1. CoB (Pnma), Fe substituting for Co, 25% Fe: r2SCAN+rVV10 density of states within about 0.4 eV of the Fermi level 0.402 states/eV per atom, spin polarisation near the Fermi level -26.01 %, net spin moment of the cell 1.026 μB, largest spin moment on one atom 1.704 μB
2. rock-salt InN, neutral N vacancy, 32-atom host supercell: PBE+D3(BJ) density of states within about 0.4 eV of the Fermi level 0.088 states/eV per atom
3. AgAl (Pm), Zn replacing Al (site 2 of 4), 1-in-16 replacement: r²SCAN density of states within about 0.4 eV of the Fermi level 0.281 states/eV per atom
4. MoPt (P-6m2), neutral Mo antisite on the Pt site, biaxially strained by -1% in the (0001) plane, cell of 36 atoms: GGA-PBE density of states within about 0.4 eV of the Fermi level 0.792 states/eV per atom
5. ScTaN2 (P63/mmc), C substituting for N, 1 in 16: r²SCAN density of states within about 0.4 eV of the Fermi level 0.140 states/eV per atom
6. Mg2AgCuAs2 (P-4m2): AM05 density of states within about 0.4 eV of the Fermi level 0.094 states/eV per atom
7. Hf3ZrCN3 (R3m): GGA-PBEsol density of states within about 0.4 eV of the Fermi level 0.271 states/eV per atom
8. PtAs (P6_3/mmc), Ge replacing As, dopant: Ge, 12.5%: GGA-PBEsol density of states within about 0.4 eV of the Fermi level 0.474 states/eV per atom